First-principles data

PET-OMat-S+D3(BJ) (machine-learned potential) run on F6NaTa (Fm-3m, No. 225), +3% (111) biaxial strain finished: energy relative to the unstrained structure = 2.443 meV atom⁻¹, average of the two in-plane principal stresses (tension taken as positive) = 0.697 GPa
r2SCAN+D3(BJ) run on C4H4O2 (P21), +2% biaxial strain in the (001) plane finished: energy relative to the unstrained structure = 0.364 meV atom⁻¹, average of the two in-plane principal stresses (tension taken as positive) = 0.279 GPa
PET-OMAD-S+D3(BJ) (machine-learned potential) run on Hg3S4Sn (P-43m, No. 215), +2% (001) biaxial strain finished: energy relative to the unstrained structure = 0.168 meV atom⁻¹, average of the two in-plane principal stresses (tension taken as positive) = 0.129 GPa
PET-OMAD-S (machine-learned potential) run on BrCl6Cs2Cu (I4/mmm, No. 139), shear strain of +4.5% between the [001] and [100] directions finished: energy relative to the unstrained structure = 0.567 meV atom⁻¹, shear stress component = 0.129 GPa
DFT (PBEsol) run on NaS2Sc (R-3m, No. 166), +3% [11-20] uniaxial strain finished: energy relative to the unstrained structure = 5.293 meV atom⁻¹, uniaxial stress (+ tensile, − compressive) = 2.960 GPa
MACE-MPA-0 (machine-learned potential) run on PbTe (P63/mmc, No. 194), +1% [0001] uniaxial strain finished: energy relative to the unstrained structure = 0.553 meV atom⁻¹, uniaxial stress (+ tensile, − compressive) = 0.499 GPa
MACE-MPA-0 (machine-learned potential) run on Al2Au6Cu (C2/m, No. 12), +2.4% (001) biaxial strain finished: energy relative to the unstrained structure = 5.291 meV atom⁻¹, average of the two in-plane principal stresses (tension taken as positive) = 2.090 GPa
MACE-MPA-0 (machine-learned potential) run on HfPd4Pt2Zr (P4/mmm, No. 123), +1.6% biaxial strain in (110), no Poisson relaxation finished: energy relative to the unstrained structure = 11.90 meV atom⁻¹, average of the two in-plane principal stresses (tension taken as positive) = 7.019 GPa